DFT results

Pb(C<sub>4</sub>H<sub>10</sub>NS)<sub>2</sub>(s) (C<sub>4</sub>H<sub>10</sub>NS = CN(C)CC[S-], SMILES), molecular solid, space group P212121, 4 formula units in the primitive cell
functional: PBE0-D4//rev-vdW-DF2
remark: the same calculation in rev-vdW-DF2 missed its lab check on differences between like compounds; melting and decomposition are ignored; this method overstates metal-organics' vapor pressures, on average over tenfold
decadic logarithm of the saturation pressure p<sub>sat</sub> in Pa at 25 °C: -4.2
decadic logarithm of the saturation pressure p<sub>sat</sub> in Pa at 125 °C: 1.0
decadic logarithm of the saturation pressure p<sub>sat</sub> in Pa at 175 °C: 2.7
decadic logarithm of the saturation pressure p<sub>sat</sub> in Pa at 225 °C: 4.1
temperature giving 1 Torr saturation vapor pressure over the solid: 430 K